| formula | symmetry | method | result |
|---|---|---|---|
| MgZn3W4O16 (magnesium zinc tungsten oxide) | P2 | r²SCAN | elastic constant (C46) -20.4 GPa |
| Co2ScSnO6 | R3 | r2SCAN+U and HSE06 | elastic constant (C15) 0.0 GPa |
| Cu3TaTe3S | R3m | r2SCAN+rVV10 and r2SCAN | elastic constant (C11) 85.7 GPa; elastic constant (C12) 28.3 GPa; elastic constant (C13) 20.1 GPa; elastic constant (C33) 62.9 GPa; elastic constant (C44) 24.2 GPa; elastic constant (C14) 1.2 GPa |
| ScInCrF6 (scandium indium chromium fluoride) | C2 | r2SCAN+U and HSE06 | elastic constant (C46) -2.9 GPa |
| Ga3SiCN3 | Pm | r²SCAN | elastic constant (C44) 132 GPa; elastic constant (C55) 113 GPa; elastic constant (C66) 112 GPa; elastic constant (C15) 2.6 GPa; elastic constant (C25) 1.9 GPa; elastic constant (C35) -2.9 GPa |
| BaB5O7F3 | Cmc21 | r²SCAN | elastic constant (C44) 7.0 GPa; elastic constant (C55) 89.6 GPa; elastic constant (C66) 5.6 GPa |
| ZnBeTe2 | Pna21 | r2SCAN+rVV10 and r2SCAN | elastic constant (C44) 26.8 GPa; elastic constant (C55) 26.5 GPa; elastic constant (C66) 32.8 GPa |
| ZnMn2SnO6 (zinc manganese tin oxide) | R3 | r2SCAN+U and HSE06 | elastic constant (C11) 309 GPa; elastic constant (C12) 150 GPa; elastic constant (C13) 109 GPa; elastic constant (C33) 234 GPa; elastic constant (C44) 49.1 GPa; elastic constant (C14) 13.5 GPa |